Simulation summary

Calculations on the reaction Mo(C6H6)2* → Mo(cyclo[CCHCHCHCHCH])(C6H6)* + H* on Mo(321) precovered with 10.8 H per nm² (1.67 nm² cell) with r²SCAN+rVV10//rev-vdW-DF2 (remark: the same calculation in rev-vdW-DF2 missed its lab check on clean surfaces' barriers; an adsorbate's ring lies on the surface, and has nearly left its metal) yield an activation barrier from the adsorbed reactant of 0.59 eV. With TASK, we obtain for a Ga vacancy near the interface of a HfO2 layer on a GaN(0001) substrate (6.1-Å depth in GaN relative to interface 1, (0001) (Ga-polar) GaN face adjoining HfO2, bonded to 4 N atoms) (remark: one site in one model; one charge is only metastable; the defect moves or rebonds away from this site; the same calculation in HSE06 missed its lab check) a transition level above valence band of GaN (+4/+3) of -0.27 eV. With HSE06 on r²SCAN geometries, we obtain for a Ga atom (bonded to 5 O; 2.29 Å from the defect) at an O vacancy (charge 0; the missing O was bonded to 4 Ga; nearest metals Ga at 2.0 Å, Ga at 2.1 Å, Ga at 2.3 Å, Ga at 2.3 Å and Ga at 3.1 Å) in a-Ga2O3 (remark: such values missed their lab check; a learned potential made the glass) a quadrupole coupling C_Q of ⁷¹Ga of -20.2 MHz. Calculations on the reaction Al(N(CH3)2)I* → Al(N(CH3)2)* + I* on θ-CuAl2(101) with non-spin-polarized r²SCAN+rVV10//rev-vdW-DF2 in VASP (remark: the same calculation in rev-vdW-DF2 missed its lab check; these minima needn't be the lowest) yield a forward barrier from the local minimum just before the transition state of 0.410 eV and a reverse barrier from the local minimum just after the transition state of 0.249 eV. With r²SCAN on HSE06 geometries, we obtain for a Cr-on-Si substitution in 3C-silicon carbide (F-43m) (3C polytype, charge 0, spin 1, about Td symmetry, nucleus: C with 3 Si at 1.88 Å and 1 Cr at 1.95 Å, 1.95 Å from the atom with the most spin, mean of 4 alike) (remark: in a test radical the isotropic part was over 25% off the all-electron value) an isotropic ¹³C hyperfine coupling a of -18.3 MHz and an axial ¹³C hyperfine coupling b (A∥ = a + 2b) of -0.88 MHz. With DFT-r2SCAN, we obtain for a W-on-Hf substitution in o-hafnium oxide (Pca21) (spin-polarized, total moment 1 μB at charge state +1 and 2 μB at charge state 0) (remark: such values missed their lab check) a relaxation energy (charge +1, from the geometry of charge 0) of 0.87 eV, a Huang Rhys factor (charge +1, from the geometry of charge 0) of 17, an effective phonon energy (charge +1, along the +1/0 configuration coordinate) of 44 meV, a relaxation energy (charge 0, from the geometry of charge +1) of 0.88 eV, a Huang Rhys factor (charge 0, from the geometry of charge +1) of 17 and an effective phonon energy (charge 0, along the +1/0 configuration coordinate) of 43 meV. Calculations on CH3CHCH2N(CH3)CH3(ads) → CH3CHCHN(CH3)CH3(ads) + H(ads) on Al-terminated Ni2Al3(10-11) with harmonic transition-state theory on rev-vdW-DF2 (remark: this method missed its lab check on barriers) yield a log10 of the forward rate constant in s⁻¹ (200 °C) of 1.4, a log10 of the forward rate constant in s⁻¹ (300 °C) of 3.7, a log10 of the forward rate constant in s⁻¹ (400 °C) of 5.4 and a log10 of the backward rate constant in s⁻¹ (300 °C, per site at unit coverages) of 1.6. Calculations on an O atom (bonded to Ru, and to Si of the surface; one of 2 alike) of intact adsorbed RuO4 on Si0.5Ge0.5(100) with OH and H coadsorbed at the Si and Ge sites, respectively, of every dimer, on alternate sides of the row (θ = 0.82 nm⁻²) with r²SCAN on r²SCAN+rVV10 geometries (remark: one random arrangement of the alloy; at best metastable, as a reacted form is lower; a bond of the surface opens; less sure, as electrons probably drifted into a level that the hole pulls down) yield a Bader charge of O (with the core hole, counting its charge) of -0.76 e and an adsorbate's gain of Bader electrons with the core hole (which overstates the charge transfer) of 0.38. With HISS, we obtain for an O-on-N substitution in wurtzite aluminum nitride (P63mc) (spin-polarized, total moment 1 μB at charge state 0 and 0 μB at charge state -1) (remark: one charge is never the lowest (negative U); such values missed their lab check) a vertical photoionization energy (electron release from charge -1) of 2.63 eV and a vertical emission energy if radiative (hole capture at charge -1) of 3.99 eV. Calculations on a Ga atom (neighbours O at 1.82, 1.86 and 1.94 Å; H at 1.66 Å; nearest metal In at 3.16 Å; 1.66 Å from the defect) at an O vacancy holding one H (charge +1; as H on metal; the missing O was bonded to 2 In and 1 Ga; nearest metals Ga at 1.9 Å, In at 2.1 Å, In at 2.4 Å, Ga at 3.0 Å and In at 3.1 Å) in non-crystalline In-Ga oxide of metal composition In:Ga = 2:1 with DFT-r2SCAN (remark: such values missed their lab check; a learned potential made the glass) yield a quadrupole coupling C_Q of ⁷¹Ga of 23.9 MHz and a field-gradient asymmetry η of 0.61. Calculations on a Ga atom (bonded to 4 O; 3.46 Å from the defect) at interstitial H (charge -1; as H on metal; nearest metals In at 1.8 Å, Zn at 2.1 Å, Ga at 2.7 Å, Zn at 3.1 Å and Ga at 3.5 Å) in amorphous In-Ga-Zn oxide (In:Ga:Zn = 3:2:1) with DFT-r2SCAN (remark: not checked against measurements; a learned potential made the glass; usually not the lowest form at this charge; without the cell's charged background, about 0.2 eV higher per unit of positive charge; with the core hole its sign may differ) yield an initial-state Ga 1s binding-energy shift (relative to its element's mean in the defect-free film) of -0.27 eV and an initial-state Ga 1s binding-energy shift (relative to the same atom without the defect) of -0.04 eV. With LC-ωPBE-D3(BJ)/SMD//B3LYP-D4, we obtain for OH⁻ attack on a Sn(OH)F2-OSn(OH)3 cluster representing SnO2 with Sn–O bond rupture in aqueous medium (3 more waters included explicitly, 1 mol dm⁻³ etchant, proceeds by hydrolysis) (remark: this method missed its lab check; the change with temperature is unreliable; the metal has fewer neighbors than in many solids, so may react far more easily than its film; the metal may hold too few waters; ωB97M-V's barriers on metals are below measured ones; forms with a further bridge, which can be much lower, were left out) a log10 of the Eyring rate per bond in s⁻¹ (80 °C, 1 mol/L of etchant) of 4.5. With DFT (LDA), we obtain for sliding parallel WSi2N4 bilayer, from AbBcBbA BcCaCcB to AbBcBbA CaAbAaC stacking (at 2 GPa vertical pressure, sites listed from the bottom up, capitals for anions) (remark: not checked against measurements) an energy of a shear domain wall (Frenkel-Kontorova model) of 1.990 eV/nm, an energy of a tensile domain wall (Frenkel-Kontorova model) of 3.345 eV/nm and a width of a tensile domain wall (Frenkel-Kontorova model) of 9.91 nm. Calculations on the recoil ejection of SiF3 from the surface of α-cristobalite SiO2(101) with 4.9 F per nm², then modified (O replaced by 2 F: 3.7 per nm²) (SiF3 launched as a whole along the outward normal, its Si having 1 bond to surface O and lying 1.02 Å below the outermost atom, 1.63 nm² surface cell, T = 0 K) with DFT-r2SCAN yield a length of its Si-O bond to the surface (before the kick) of 1.60 Å, a mean Si-F bond length within the group (before the kick) of 1.57 Å, a total Bader charge of the group (before the kick) of 0.81 e, a Bader charge of the kicked Si (before the kick) of 3.27 e and a mean Bader charge of the O bonded to it (before the kick) of -1.61 e. With r²SCAN with a full core hole, we obtain for an O atom (neighbours Zn at 1.98 Å (which has 4 O), Zn at 2.04 Å (4 O), In at 2.20 Å (6 O), In at 2.24 Å (5 O)) in non-crystalline In-Zn oxide of metal composition In:Zn = 1:3 (undefected host, quenched structure no. 6, broadening width 1 eV, energies corrected to reproduce the experimental peak in ZnO) (remark: not checked against measurements; a learned potential made the glass) a peak cross-section of the O K-edge absorption (1st of 2 peaks) of 1.07 Mb and a peak cross-section of the O K-edge absorption (2nd of 2 peaks) of 0.45 Mb. Calculations on gaseous MoO2Cl2(py) (name: dichlorodioxo(pyridine)molybdenum) with binary-encounter-Bethe (BEB) theory on G0W0 levels//ωB97X-D3(BJ) (remark: not checked against measurements) yield a peak total electron-impact ionization cross section of 27.1 Å² and an electron energy at the peak of the ionization cross section of 78 eV. Calculations on 2H-MoTe2 (P63/mmc) with Nb on 4.17% of the Mo sites (5.4×10²⁰ cm⁻³) (bulk layered crystal, periodic array of neutral dopants, at the undoped r2SCAN+rVV10 lattice, no spin-orbit coupling) with r²SCAN on r²SCAN+rVV10 geometries (remark: not checked against measurements) yield a number of free holes per dopant of 1. With DD-RSH-CAM, we obtain for the Mn interstitial in ordered Mg0.125Zn0.875Se (F-43m) (ordered alloy) (remark: a lower state may be missing; a further charge may be stable; this method missed its lab check) a highest stable charge of 2 e and a lowest stable charge of 0.00 e. With ωB97X-D3(BJ), we obtain for the product complex of the gas-phase protolysis Pt(CH3)3Cp + HCl → Pt(CH3)3Cl + CpH (singlet) a Pt-C distance (bond that the reaction breaks) of 2.48 Å, a Pt-C Mayer bond order (bond that the reaction breaks) of 0.46, a H-Cl distance (bond that the reaction breaks) of 5.40 Å, a H-Cl Mayer bond order (bond that the reaction breaks) of 0.00, a Pt-Cl distance (bond that the reaction forms) of 2.38 Å and a Pt-Cl Mayer bond order (bond that the reaction forms) of 0.68. With r²SCAN+rVV10, we obtain for a gain peak (mostly the Si-H stretch of SiH bonded to three Si) in the infrared difference spectrum (after less before, reacting groups only, field normal to the surface, 20 cm-1 line width) of the step SnH4(g) → SnH3* + H* (at the two atoms of one dimer (bare Si and bare Si)) on adsorbate-free Si(001)-(2x1) (simulation cell of 2.4 nm²) (remark: not checked against measurements; the product may have lower forms) an infrared intensity gained (per cell, as that of one line of the same height) of 10 km/mol. With DFT-r2SCAN, we obtain for a Si vacancy with added 3 H near the interface of Si4O5N2 on Si(001) (1.0 Å into the Si from interface 1) (remark: one site in one model; not checked against measurements) a passivation reaction energy (negative if exothermic) exchanging atoms with H2 molecules (Fermi level at mid-gap of Si) of -1.66 eV. Calculations on the reaction of [Pd(C3H4N2)(H2O)3]²⁺ with C3H4N2 in water to give [Pd(C3H4N2)2(H2O)2]²⁺ and H2O (ligand, in any protonation state: imidazole) with ωB97M-V/SMD//B3LYP-D4 with no outer waters (remark: this method missed its lab check; the method's mean absolute error on like measurements is 9.3 log units) yield a log10 of the binding constant at 25 °C of 12.6 and a standard Gibbs energy of reaction at 25 °C of -71.7 kJ/mol. With harmonic transition-state theory on rev-vdW-DF2, we obtain for the reaction CH2C* → CH2* + C* on Si-terminated HfSi(210) (axes b < c < a) (remark: this method missed its lab check on barriers; the surface itself rearranges) a log10 of the backward rate constant in s⁻¹ (300 °C, per site at unit coverages) of -0.2. With DFT-r2SCAN, we obtain for a Bi-on-Y substitution in cubic yttrium oxide (Y site with O coordination number 6 and average bond distance 2.28 Å, supercell moment 1 μB for charge -3, 0 μB for charge -4) (remark: one charge is never the lowest (negative U); it has rearranged away from the named sites; the same atoms are lower as another defect; such values missed their lab check) a relaxation energy (charge -3, from the geometry of charge -4) of 0.97 eV, a Huang Rhys factor (charge -3, from the geometry of charge -4) of 34, an effective phonon energy (charge -3, along the -3/-4 configuration coordinate) of 23 meV, a relaxation energy (charge -4, from the geometry of charge -3) of 1.02 eV, a Huang Rhys factor (charge -4, from the geometry of charge -3) of 35 and an effective phonon energy (charge -4, along the -3/-4 configuration coordinate) of 23 meV. With DFT-HSE06, we obtain for a pair made of a F-on-O substitution and a Hf-on-Al substitution in sapphire (alumina) (ground-state configuration in each charge state) (remark: the supercell may bias an open shell's anisotropy; not checked against measurements) a lowest principal value of the elastic dipole (positive if it expands the crystal) (charge +1, Fermi level at the valence band top) of 12.5 eV, a middle principal value of the elastic dipole (positive if it expands the crystal) (charge +1, Fermi level at the valence band top) of 18.1 eV and a highest principal value of the elastic dipole (positive if it expands the crystal) (charge +1, Fermi level at the valence band top) of 34.7 eV. With r²SCAN ΔSCF, we obtain for a pair made of an Al-on-Si substitution and the H interstitial in hafnon (hafnium silicate) (charge 0, atom: O with 1 H at 0.99 Å, 1 Al at 1.80 Å and 2 Hf at 2.20 to 2.40 Å, 1.0 Å from the defect) (remark: such values missed their lab check) a core-level O 1s binding-energy shift (relative to the perfect crystal) of 1.73 eV, an initial-state part of the O 1s shift (relative to the perfect crystal) of 1.28 eV and a final-state (screening) part of the O 1s shift (relative to the perfect crystal) of 0.45 eV. Calculations on aqueous [Sr(NO3)(OH)(H2O)6] (distorted dodecahedral, singlet, ligand bound by 1 O; ligand, in any protonation state: nitrate) with ωB97M-V/SMD//B3LYP-D4 with no outer waters yield a HOMO energy of -10.260 eV, a LUMO energy (may be a diffuse state) of 0.422 eV, a continuum solvation energy of -152.4 kJ/mol and a dipole moment of 14.06 D. Calculations on La,W-codoped polar orthorhombic HfO2 (Pca2₁) with 6.25% La and 3.12% W on the cation sites (no applied stress, random alloy modelled by one Hf29La2WO64 SQS, single-domain, axis convention: 1 the longest axis, 3 parallel to P on the fluorite-referenced branch) with DFT-r2SCAN (remark: not checked against measurements) yield a piezoelectric constant e33 of -1.55 C/m², a piezoelectric constant e31 of -2.49 C/m², a piezoelectric constant e32 of -1.63 C/m², a piezoelectric constant e15 of -0.37 C/m² and a piezoelectric constant e24 of 0.56 C/m². With r²SCAN+rVV10, we obtain for a free-standing (100) film of 6 cation layers cut from β (C2/m) Ga2O3 (indexed on a 12.2 × 3.0 × 5.8 Å cell, 2×1 cell, bare, doped with 2 Mg for Ga and 1 O vacancy per 35 Å² cell, dopants in the second cation layer) (remark: this method missed its lab check) a segregation energy from the film's middle (negative if favorable) of -0.111 eV per Mg. With transition-state theory with Eckart tunneling on ωB97M-V//ωB97X-D3(BJ), we obtain for the gas-phase silylation reaction Pt(acac)2 + SiH2Cl2 ⟶ Pt(SiHCl2)(acac) + H(acac) (Hacac: acetylacetone (enol), acac: acetylacetonate) (remark: not checked against measurements) a log10 of the rate constant in cm³ molecule⁻¹ s⁻¹ (100 °C, high-pressure limit) of -28.6, a log10 of the rate constant in cm³ molecule⁻¹ s⁻¹ (200 °C, high-pressure limit) of -25.5, a log10 of the rate constant in cm³ molecule⁻¹ s⁻¹ (300 °C, high-pressure limit) of -23.5 and a log10 of the rate constant in cm³ molecule⁻¹ s⁻¹ (400 °C, high-pressure limit) of -22.1. Calculations on the band of the antisymmetric deformation of CH3 bonded to Si (mixed with the antisymmetric deformation of CH3 bonded to N; umbrella of CH3 bonded to N; 7 modes per cell) at the reacting site after the step SiMe3(NMe2) → SiMe3* + NMe2* on Ru(0001) with hcp-site O at one-quarter-monolayer coverage in a (2×2) arrangement (simulation cell of 1.0 nm²) with r²SCAN+rVV10 (remark: such values missed their lab check in r2SCAN+rVV10; the product may have lower forms) yield a harmonic wavenumber of the band's lowest mode of 1423 cm-1 and a harmonic wavenumber of the band's highest mode of 1445 cm-1. With r²SCAN with semicore states, we obtain for an O atom (bonded to 4 Zn at 1.97 to 2.16 Å) in non-crystalline In-Zn oxide of metal composition In:Zn = 1:5 (defect-free, melt-quenched sample 4) (remark: such values missed their lab check; a learned potential made the glass) a quadrupole coupling C_Q of ¹⁷O of -1.77 MHz.